Simulation summary

orthorhombic Al4ZnMgO8 [Amm2, No. 38]; DFT (PBEsol); volume 8.6 Å³ per atom
rhombohedral Ag2ScNaCl6 [R3, No. 146], pressure: 6 GPa; DFT-LDA; calculated band gap 2.51 eV
Sr2Sc2O5 [P4/mmm], -2% uniaxial strain along [100]; r2SCAN meta-GGA; energy relative to the unstrained cell 0.370 meV/atom; uniaxial stress, positive in tension -0.430 GPa
tetragonal Ge8S3Se4Te [P4/mmm, No. 123]; PET-MAD-S 1.6 (machine-learned potential); volume 22.1 Å³ per atom
Zn2Hg2SSe3 [P3m1]; ωB97X; calculated smallest direct gap 5.098 eV
trigonal PbMg2Cl6 [P-31m, No. 162], (0001) biaxial strain, ε = +1.5%; r2SCAN meta-GGA; calculated smallest direct gap 4.729 eV
Y4Zn2Al [R-3m]; r2SCAN meta-GGA; density 4.850 g/cm³; mean distance to the nearest neighbour 3.024 Å; lattice constant a 5.005 Å; lattice constant c 24.31 Å; mean distance from the Y site to its first shell of neighbours 3.208 Å
tetragonal Pd8Os [I4/mmm, No. 139]; MS1; volume 14.5 Å³ per atom
cubic KAsN2 [Fd-3m, No. 227]; r2SCAN+rVV10; volume 15.9 Å³ per atom
orthorhombic PdRh2La2Si3 [Amm2, No. 38]; PET-MAD-S 1.6 (machine-learned potential); bulk modulus 108 GPa
monoclinic ZnHg5S4TeSe [Pm, No. 6]; r2SCAN meta-GGA (remark: doubtful); formation energy -0.28 eV per atom
trigonal Ti2RuBi3O9 [P-3m1, No. 164]; DFT (PBEsol); lowest optical phonon at the zone centre (negative if imaginary) -136.2 cm⁻¹
tetragonal CuPO3 [P4_2/mnm, No. 136]; HLE16; electron effective mass 0.66 electron masses
trigonal CoP2O6 [P-31m, No. 162], lattice fixed to that of CoAs2O6; SevenNet-l3i5 (machine-learned potential); elastic constant C44 24.59 GPa; Poisson's ratio (Hill average) 0.272; longitudinal speed of sound in a polycrystal 5.731 km/s; transverse speed of sound in a polycrystal 3.205 km/s; elastic Debye temperature 487.7 K
β-BBO (BaB2O4), uniaxial [0001] strain of -1%; r2SCAN meta-GGA; lattice constant a 12.59 Å; lattice constant c 12.58 Å; density 3.861 g/cm³; mean distance to the nearest neighbour 1.529 Å; shortest distance from O to its first shell of neighbours 1.318 Å; longest distance from O to its first shell of neighbours 1.415 Å; vs observed: unstrained BaB2O4 (β, R3c): a = 12.547 Å (X-ray diffraction); unstrained BaB2O4 (β, R3c): density = 3.85 g/cm³ (single crystal)
rhombohedral MoHf4 [R-3m, No. 166]; r2SCAN meta-GGA; volume 20.6 Å³ per atom
tetragonal InCs2H5 [P4/mmm, No. 123]; BLYP; hole mass (harmonic mean over directions) 0.856 m_e
trigonal ZrHf3Sb2As2 [P-3m1, No. 164], (10-10) biaxial strain, ε = -1.5%; PET-OMAD-S (machine-learned potential); volume 21.0 Å³ per atom
tetragonal SnMnNa2Se4 [I-4, No. 82]; r2SCAN meta-GGA (remark: doubtful: it includes the strain energy of another functional's geometry); formation energy -0.93 eV per atom
tetragonal Au6CuPd [I4/mmm, No. 139]; r2SCAN meta-GGA; density of states within about 0.2 eV of the Fermi level 0.321 states/eV per atom
tetragonal InScLu2N [P4/mmm, No. 123]; AM05; bulk modulus 106 GPa
tetragonal PtCePO [P4/nmm, No. 129]; revTPSS; calculated band gap 0.00 eV
monoclinic Ag4Cl2IBr [C2, No. 5]; HSE06 hybrid DFT; calculated band gap 2.58 eV
orthorhombic Pb4BaS5 [Immm, No. 71]; HSE06 hybrid DFT; calculated smallest direct gap 1.643 eV
HP-SnAgEr; DFT (PBEsol); density 9.510 g/cm³; mean distance to the nearest neighbour 2.922 Å; mean distance from the Sn site to its 9 nearest neighbours 2.997 Å
rhombohedral Zr2Hf2N3 [R3m, No. 160], uniaxial [0001] strain of +0.8%; r2SCAN meta-GGA; lattice constant a 3.200 Å; lattice constant c 32.09 Å; density 10.18 g/cm³; mean distance to the nearest neighbour 2.262 Å; shortest distance from N to its first shell of neighbours 2.223 Å; longest distance from N to its first shell of neighbours 2.305 Å
rhombohedral AlGa6AsSb6 [R3m, No. 160]; r2SCAN meta-GGA; density of states within about 0.4 eV of the Fermi level 0.046 states/eV per atom
orthorhombic PbSi3 [Pmmn, No. 59]; HSE06 hybrid DFT (remark: doubtful); calculated band gap 0.32 eV
orthorhombic Pt2NiCo [Pmm2, No. 25]; DFT (PBEsol); density of states within about 0.4 eV of the Fermi level 1.289 states/eV per atom; spin polarisation near the Fermi level -40.87 %; largest spin moment on one atom 1.901 μB; energy relative to the Pmmm order with 17% unlike pairs -4.538 meV/atom
monoclinic C4H10Se [P2_1, No. 4]; rVV10; lowest optical phonon at the zone centre (negative if imaginary) 34.72 cm⁻¹
trigonal PtZrHfS6 [P3m1, No. 156]; sX-LDA; calculated band gap 0.75 eV
monoclinic SbAs3Te6 [P2_1/m, No. 11], (001) biaxial strain, ε = +1.2%; r2SCAN meta-GGA; volume 32.9 Å³ per atom